Computed values

BEEF-vdW predicts that Ge_Al in ScAlO3 perovskite (x_Ge = 12.5%) has a net μ_spin per cell of 0.999 μ_B and a highest spin moment of any atom of 0.336 μ_B.
PET-MAD-S 1.6 (machine-learned potential) predicts that Rb4In4Po3Te (Cm) has a speed of sound (shear waves, polycrystal) of 1.437 km s⁻¹ and a Debye temperature derived from elastic moduli of 137.8 K.
PET-OMat-S (machine-learned potential) gives Y6AuAg5 (P2/m) a compression modulus of 66 GPa.
HISS gives PtNi6Zn2(100) (C2/m) (t_film = 3.8 Å) a magnetic moment per atom of 0.63 μB per atom.
r²SCAN gives v_Pd^0 (6-fold site) in Pd2AgS3 (P-3m1) (36-atom supercell, elemental reference states) an E_f of 3.18 eV.
GGA-PBEsol predicts that v_Ta^0 (site 3 of 3) in TiTa3NbC5 (Cm) (simulation box of 30 atoms) has a mean density of states in a window of roughly ±0.4 eV centred on EF of 0.269 states/eV per atom.
GGA-PBEsol predicts that a thin film exposing the (001) face of Au6Ag5In (~12 Å slab cut parallel to {110} of the tetragonal parent structure, with Pd occupying the outermost Au sites) has a computed band gap of 0.00 eV.
r2SCAN+D4 predicts that P_i^0 in In3P2Sb (P3m1) (simulation box of 48 atoms) (remark: doubtful: the moment doesn't fit the electron count, so bands are partly filled on this k-mesh) has a net μ_spin per cell of 0.556 μ_B and a highest spin moment of any atom of 0.147 μ_B.